Simulation summary

HISS run on N-vacancy defect near the interface between Si3N4 and GaN(1-100), within a-Si3N4, 5.2 Å beyond interface 2, first shell of 3 Si (remark: one site in one model; its rebonding leaves an atom further out short of a bond; the same calculation in HSE06 missed its lab check) finished: effective Hubbard correlation energy U of the defect at charge +2 = -0.33 eV, effective Hubbard correlation energy U of the defect at charge +1 = 1.07 eV
r²SCAN-D4/SMD//B3LYP-D4 run on the aqueous cleavage of the Sn-O bond of Sn(CH3)(OH)2-OSn(OH)2CH3 (a cluster model of a tin-oxo resist) by H2PO4⁻, 3 further explicit waters, etchant at 1 mol/L, a path on which the metal first binds the new group (remark: this method missed its lab check; rough, as its top isn't a saddle; the metal has fewer neighbors than in many solids, so may react far more easily than its film; the metal may hold too few waters; ωB97M-V's barriers on metals are below measured ones; forms with a further bridge, which can be much lower, were left out) finished: activation free energy at 25 °C (largest rise from the reactants or any earlier minimum) = 25.5 kJ mol⁻¹, log10 of the reaction rate per bond in 1/s from the Eyring equation at 25 °C with 1 M etchant = 8.3
r²SCAN run on TiN(001)/a-Ta2O5/TiN(001) stack, Ta atom (bonded to 5 O at 1.88 to 2.19 Å; 3.4 Å into the amorphous Ta2O5 from the electrode's outer plane) in a stack (remark: one small model of the interface) finished: Bader charge on Ta in the ground state = 2.95 e, number of screening electrons drawn onto the core-hole atom in states within roughly 1 eV of the Fermi energy = 0.71
r²SCAN run on amorphous In-Ga oxide (In:Ga = 1:1), In atom (with a share of the trapped electrons; neighbours O at 2.10, 2.11 and 2.13 Å; nearest metal In at 2.76 Å; 1.49 Å from the defect) at an O vacancy with one H 3.4 Å away (charge -1; as H on metal; the missing O was bonded to 3 In and 1 Ga; the metals nearest to the vacant site are In at 1.5 Å, In at 2.0 Å, Ga at 2.2 Å, In at 3.3 Å and Ga at 3.6 Å) (remark: a learned potential made the glass; metals trap two of the electrons, and in HSE06 such forms are almost never as stable as charge +1) finished: additional s electron count in the atom's sphere compared with its defect-free value = 0.15
r²SCAN+rVV10 run on (101) surface of α-cristobalite SiO2 with 4.9 Q³ silanols per nm², reaction Sn-O-H* + SiMe3(NMe2) → Sn-O-SiMe3* + HNMe2 (next cycle's ligand exchange; following O-H* + SnCl4 → O-SnCl3* + HCl and then O-SnCl3* + H2O → O-SnCl2(OH)* + HCl and then O-SnCl2(OH)* + H2O → O-SnCl(OH)2* + HCl and then O-SnCl(OH)2* + H2O → O-Sn(OH)3* + HCl; the grafted Sn is bonded to one O and one OH of the surface), simulation cell of area 1.63 nm² (remark: not checked against measurements; includes a rearrangement of the surface; other bonds change too; the reference surface relaxed to a lower form; the starting fragment isn't quite the equation's) finished: adsorption energy E_ads of the reactant (negative = exothermic) = -0.43 eV
HISS run on tetragonal strontium titanium oxide, ruthenium on the titanium site, total magnetic moment 3 μB for q = +1 and 2 μB for q = 0 (remark: depends on the cell's size; may include a distortion of the host itself; this method missed its lab check) finished: (1+/0) CTL above the VBM = 2.13 eV, (1+/0) CTL below the CBM = 1.93 eV
r²SCAN run on 2H-WSe2 in P63/mmc, O on Se's site next to a vacancy of Se, 2H polytype, at the measured lattice, charge -1, Cs but nearly C3v symmetry, atom: the defect's O, with 3 W as neighbours finished: on-site IFC along the stiffest principal axis (rest of the lattice fixed) = 17.5 eV/Å², intermediate principal value of the onsite force-constant tensor Φ_ii (all other atoms clamped) = 13.7 eV/Å², on-site force constant along the softest direction (all other atoms fixed) = 12.9 eV/Å²
r²SCAN+rVV10//rev-vdW-DF2 run on reaction Al(CH3CH(CH2)CH3)(iPr-amd)* → Al(iPr-amd)* + CH3CH(CH2)CH3* on Al/Cu-terminated η2-CuAl(001) (axes b < c < a), iPr-amd: N,N'-diisopropylacetamidinate (remark: this method puts whole depositions too far uphill) finished: Δ_rE for separately adsorbed species = 0.61 eV
rev-vdW-DF2 run on reaction AlH3(N(CH3)3)* → AlH2(N(CH3)3)* + H* on Al-terminated RuAl(100) precovered with 2.5 (EtCp) per nm², A = 1.61 nm² (remark: this method missed its lab check on clean surfaces' barriers; the layer rearranges into a higher form than its reference, and a lower one may exist; the search may have missed a lower arrangement of the layer; any barrier to entering the layer is left out) finished: transition-state energy referenced to the vapour-phase reactant = -0.15 eV
PBEsol ΔSCF on r²SCAN+rVV10 geometries run on β-Si3N4(10-10) with 4.5 NH2 and 4.5 NH per nm², Zr atom (bonded to 4 Cl, and to 2 N of the surface) of intact adsorbed ZrCl4, coverage 0.76 per nm² (remark: its lab check passed, but had no case like this; its calibration, in a metal, may not carry over; less sure for a transition metal in a compound) finished: binding energy E_b of the zirconium 3d5/2 level with respect to the vacuum level of the surface without adsorbates (calibrated to one measured line) = 185.82 eV
DD-r²SCAN run on wurtzite AlN in P63mc, Pt on Al's site, net spin 3 μB at charge 0 and 2 μB at charge -1 (remark: such values missed their lab check) finished: Franck–Condon shift d_FC in charge state 0, from the geometry of charge state -1 = 0.64 eV, mean number of phonons emitted (Huang–Rhys factor) on relaxing in charge state 0 from the charge -1 geometry = 16, effective mode energy in charge state 0, one-dimensional 0/-1 configuration coordinate = 30 meV, Franck–Condon shift d_FC in charge state -1, from the geometry of charge state 0 = 0.63 eV, mean number of phonons emitted (Huang–Rhys factor) on relaxing in charge state -1 from the charge 0 geometry = 16, effective mode energy in charge state -1, one-dimensional 0/-1 configuration coordinate = 30 meV
ωB97M-V/SMD//B3LYP-D4 run on aqueous cleavage of the Si-O bond of SiF3-OAl(OH)3⁻ (a cluster model of a silicate of Al) by water, 3 additional explicit water molecules, pure water, associative mechanism (remark: this method missed its lab check; includes the metal's uptake of water; the metal may hold too few waters; forms with a further bridge, which can be much lower, were left out) finished: Gibbs free energy of the reactant complex relative to the separated reactants at 25 °C = 6.9 kJ mol⁻¹, ΔG‡(TS1) vs. separated reactants (Si–O formation, 25 °C) = 20.9 kJ mol⁻¹, relative Gibbs energy of intermediate 1 (adduct, 25 °C, separated reactants = 0) = 14.3 kJ mol⁻¹, TS2 free energy referenced to the free reactants (H-transfer step, T = 25 °C) = 31.7 kJ mol⁻¹, G(INT2, adduct) − G(separated reactants) at 25 °C = 7.2 kJ mol⁻¹, Gibbs free energy of TS3 (H transfer) relative to the separated reactants at 25 °C = 18.7 kJ mol⁻¹
r²SCAN-D4//ωB97X-D3(BJ) (ωB97X-V for some structures) run on reactant-side complex (gas-phase oxidative addition, Ni(PF3)3 + CH3CH2I → Ni(C2H5)I(PF3)3), spin singlet (remark: not checked against measurements) finished: enthalpy relative to the separated reactants at 298 K = -96.9 kJ mol⁻¹
r²SCAN+rVV10 run on bare (-111) surface of monoclinic ZrO2, etch step *OH + *OH → *O + H2O(g) (H2O forming from OH and a neighbouring OH; once the site has reacted with 2 HCl), cell area 1.33 nm² (remark: not checked against measurements; other bonds change too; the initial surface may have a lower form) finished: ΔE to separated products, best site found = 1.35 eV
rev-vdW-DF2 run on Rh substituting for one Ti atom at a depth of 4.5 Å in Ti(0001) (remark: magnetic, but relaxed without spin) finished: vertical position of Rh above the clean surface's outermost atoms = -4.55 Å, displacement Δr of Rh from its nominal lattice site = 0.03 Å, Rh–Ti NN distance = 2.72 Å, Bader charge of the rhodium atom = -2.10 e, largest atomic displacement in the host lattice = 0.29 Å
r²SCAN+rVV10 run on NH2/H-terminated Si(100)-(2×1) (one of each per dimer, all NH2 on the same side of the dimer row), surface Si atom (bonded to N and 2 Si, and to O of the adsorbate; 1.5 Å below the adsorbate-free surface's top heavy atom) beside reacted hexafluoroacetylacetone (enol) (inserted into a surface Si-Si bond), adsorbate coverage of 0.85 per nm² (remark: other products may be lower) finished: length of the Si–N bond = 1.71 Å, d_min(Si–Si) = 2.35 Å, longest Si-Si bond distance = 2.37 Å, d(Si–O_ads) = 1.69 Å